With LAK on r2SCAN geometries, we obtain for a Ga atom (bonded to 5 O; 2.51 Å from the defect) at interstitial H (charge +1; as a hydroxyl; nearest metals Zn at 2.4 Å, Ga at 2.5 Å, In at 2.7 Å, Zn at 2.8 Å and Zn at 2.9 Å) in In-Ga-Zn oxide (amorphous, 1:2:1 metal atomic ratio) (remark: such values missed their lab check; a learned potential made the glass) a ⁷¹Ga quadrupole coupling constant (C_Q) of -13.1 MHz. Calculations on a Ga atom (bonded to 5 O; 2.37 Å from the defect) at interstitial H (charge -1; as a hydroxyl; nearest metals Ga at 2.4 Å, Zn at 2.5 Å, Zn at 2.7 Å, Ga at 3.2 Å and Ga at 3.2 Å) in gallium zinc oxide (amorphous, 2 Ga per 1 Zn) with LAK on r2SCAN geometries (remark: such values missed their lab check; a learned potential made the glass; metals trap two of the electrons) yield a ⁷¹Ga quadrupole coupling constant (C_Q) of 9.5 MHz. With DFT-r2SCAN, we obtain for a Ga atom (bonded to 5 O; 3.23 Å from the defect) at an O vacancy with one H 4.0 Å away (charge -1; as H on metal; the missing O was bonded to 2 In and 2 Zn; the metals nearest to the vacant site are Ga at 1.6 Å, In at 1.6 Å, Zn at 2.1 Å, Ga at 3.2 Å and Zn at 3.4 Å) in amorphous In-Ga-Zn oxide (In:Ga:Zn = 3:1:1) (remark: such values missed their lab check; a learned potential made the glass; it may ionize in a larger cell; metals trap two of the electrons, and in HSE06 such forms are almost never as stable as charge +1) a ⁷¹Ga quadrupole coupling constant (C_Q) of -15.7 MHz and an electric-field-gradient (EFG) asymmetry η of 0.68. Calculations on a Ga atom (bonded to 4 O; 3.26 Å from the defect) at interstitial H (charge +1; as a hydroxyl; nearest metals Ga at 2.3 Å, Ga at 2.6 Å, In at 2.7 Å, Zn at 3.0 Å and Ga at 3.2 Å) in In-Ga-Zn oxide (amorphous, 1:4:1 metal atomic ratio) with DFT-r2SCAN (remark: such values missed their lab check; a learned potential made the glass) yield a ⁷¹Ga quadrupole coupling constant (C_Q) of 12.1 MHz and an electric-field-gradient (EFG) asymmetry η of 0.87. With HSE06 on r2SCAN geometries, we obtain for a Ga atom (bonded to 5 O at 1.89 to 2.08 Å) in a-Ga2O3 (pristine structure from quench run 5) (remark: such values missed their lab check; a learned potential made the glass) a ⁷¹Ga quadrupole coupling constant (C_Q) of -17.2 MHz. Calculations on a Ga atom (bonded to 5 O at 1.85 to 2.05 Å) in gallium zinc oxide (amorphous, 5 Ga per 1 Zn) (pristine structure from quench run 6) with DFT-r2SCAN (remark: such values missed their lab check; a learned potential made the glass) yield a ⁷¹Ga quadrupole coupling constant (C_Q) of -14.6 MHz and an electric-field-gradient (EFG) asymmetry η of 0.61. Calculations on a Ga atom (bonded to 5 O; to 4 O without the defect; 3.30 Å from the defect) at interstitial H (charge +1; as a hydroxyl; nearest metals Zn at 2.3 Å, Zn at 2.4 Å, Zn at 2.5 Å, Zn at 2.6 Å and In at 2.8 Å) in In-Ga-Zn oxide (amorphous, 1:3:6 metal atomic ratio) with HSE06 on r2SCAN geometries (remark: such values missed their lab check; a learned potential made the glass; includes a lasting rearrangement of the glass) yield a ⁷¹Ga quadrupole coupling constant (C_Q) of -15.6 MHz. Calculations on a Ga atom (bonded to 4 O; to 5 O without the defect; 2.25 Å from the defect) at an O vacancy (charge 0; the missing O was bonded to 1 In, 2 Ga and 1 Zn; nearest metals In at 1.6 Å, Ga at 2.0 Å, Zn at 2.1 Å, Ga at 2.2 Å and Zn at 3.6 Å) in In-Ga-Zn oxide (amorphous, 1:3:2 metal atomic ratio) with HSE06 on r2SCAN geometries (remark: such values missed their lab check; a learned potential made the glass) yield a ⁷¹Ga quadrupole coupling constant (C_Q) of 23.4 MHz. Calculations on a Ga atom (bonded to 4 O; 3.53 Å from the defect) at an O vacancy holding one H (charge +1; as H on metal; the missing O was bonded to 3 Ga; nearest metals Ga at 1.5 Å, Ga at 1.9 Å, Ga at 3.4 Å, Ga at 3.6 Å and Ga at 3.6 Å) in amorphous In-Ga oxide (In:Ga = 1:5) with LAK on r2SCAN geometries (remark: such values missed their lab check; a learned potential made the glass; includes a lasting rearrangement of the glass) yield a ⁷¹Ga quadrupole coupling constant (C_Q) of -23.3 MHz. Calculations on a Ga atom (neighbours O at 1.84, 1.92, 1.95 and 2.09 Å; H at 1.63 Å; nearest metal Ga at 3.02 Å; 1.63 Å from the defect) at an O vacancy holding two H (charge 0; as two H on metals; the missing O was bonded to 2 In and 1 Ga; nearest metals Ga at 1.7 Å, In at 2.2 Å, In at 2.2 Å, In at 3.6 Å and Ga at 3.7 Å) in indium gallium oxide (amorphous, 1 In per 1 Ga) with LAK on r2SCAN geometries (remark: such values missed their lab check; a learned potential made the glass) yield a ⁷¹Ga quadrupole coupling constant (C_Q) of -18.8 MHz and an electric-field-gradient (EFG) asymmetry η of 0.67. With HSE06 on r2SCAN geometries, we obtain for a Ga atom (bonded to 5 O at 1.84 to 2.22 Å) in indium gallium oxide (amorphous, 1 In per 2 Ga) (pristine structure from quench run 5) (remark: such values missed their lab check; a learned potential made the glass) a ⁷¹Ga quadrupole coupling constant (C_Q) of -19.7 MHz. With LAK on r2SCAN geometries, we obtain for a Ga atom (bonded to 4 O; 2.56 Å from the defect) at an O vacancy holding two H (charge +2; as one H on metal and a hydroxyl; the missing O was bonded to 2 Ga and 1 Zn; nearest metals Ga at 1.9 Å, Ga at 1.9 Å, Ga at 3.5 Å, Zn at 3.8 Å and Ga at 3.8 Å) in gallium zinc oxide (amorphous, 1 Ga per 1 Zn) (remark: such values missed their lab check; a learned potential made the glass; includes a lasting rearrangement of the glass) a ⁷¹Ga quadrupole coupling constant (C_Q) of -27.6 MHz. Calculations on a Ga atom (bonded to 4 O at 1.82 to 1.89 Å) (the higher in coupling of 2 such) in In-Ga-Zn oxide (amorphous, 2:1:3 metal atomic ratio) (pristine structure from quench run 3) with DFT-r2SCAN (remark: such values missed their lab check; a learned potential made the glass) yield a ⁷¹Ga quadrupole coupling constant (C_Q) of -11.7 MHz and an electric-field-gradient (EFG) asymmetry η of 0.72. With DFT-r2SCAN, we obtain for a Ga atom (bonded to 4 O; 2.06 Å from the defect) at an O vacancy (charge 0; the missing O was bonded to 1 In and 2 Ga; nearest metals In at 1.6 Å, Ga at 1.8 Å, Ga at 2.1 Å, In at 2.9 Å and In at 3.6 Å) in In-Ga-Zn oxide (amorphous, 2:3:1 metal atomic ratio) (remark: such values missed their lab check; a learned potential made the glass) a ⁷¹Ga quadrupole coupling constant (C_Q) of -22.1 MHz and an electric-field-gradient (EFG) asymmetry η of 0.83. Calculations on a Ga atom (bonded to 4 O; 2.94 Å from the defect) at interstitial H (charge +1; as a hydroxyl; nearest metals In at 2.6 Å, In at 2.7 Å, In at 2.7 Å, Zn at 2.9 Å and Ga at 2.9 Å) in amorphous In-Ga-Zn oxide (In:Ga:Zn = 5:1:6) with DFT-r2SCAN (remark: such values missed their lab check; a learned potential made the glass; includes a lasting rearrangement of the glass) yield a ⁷¹Ga quadrupole coupling constant (C_Q) of 25.1 MHz and an electric-field-gradient (EFG) asymmetry η of 0.81. Calculations on a Ga atom (bonded to 4 O; 2.75 Å from the defect) at an O vacancy holding two H (charge +2; as one H on metal and a hydroxyl; the missing O was bonded to 2 Ga and 1 Zn; nearest metals Ga at 1.7 Å, Zn at 2.0 Å, Ga at 2.9 Å, Zn at 3.0 Å and Ga at 3.3 Å) in amorphous Ga-Zn oxide (Ga:Zn = 1:5) with DFT-r2SCAN (remark: such values missed their lab check; a learned potential made the glass) yield a ⁷¹Ga quadrupole coupling constant (C_Q) of 24.1 MHz and an electric-field-gradient (EFG) asymmetry η of 0.28.